- C18H6Mg3O12 in R-3: r2SCAN+rVV10 elastic constant C11 194 GPa, elastic constant C12 65.3 GPa, elastic constant C13 52.5 GPa, elastic constant C33 65.4 GPa, elastic constant C44 8.0 GPa, elastic constant C14 4.2 GPa
- monoclinic C4H8CdO6 in P2_1/c: r2SCAN+rVV10 elastic constant C46 2.1 GPa
- cubic IrScTe in F-43m: r2SCAN elastic constant C11 210 GPa, elastic constant C12 94.4 GPa, elastic constant C44 64.0 GPa
- monoclinic AgInSe2O8 in C2/m: r2SCAN elastic constant C46 4.3 GPa
- YMg4Cu in Cmmm: r2SCAN elastic constant C44 50.6 GPa, elastic constant C55 50.0 GPa, elastic constant C66 31.3 GPa
- orthorhombic VAgCaO4 in Pnma: r2SCAN elastic constant C11 93.2 GPa, elastic constant C12 18.4 GPa, elastic constant C13 49.3 GPa, elastic constant C22 115 GPa, elastic constant C23 34.4 GPa, elastic constant C33 142 GPa
- monoclinic Al4Ca5 in C2/m: r2SCAN elastic constant C11 50.5 GPa, elastic constant C12 26.4 GPa, elastic constant C13 21.0 GPa, elastic constant C22 63.4 GPa, elastic constant C23 21.9 GPa, elastic constant C33 61.8 GPa
- Mg3Hf2TiN6 in C2/m: r2SCAN elastic constant C46 39.6 GPa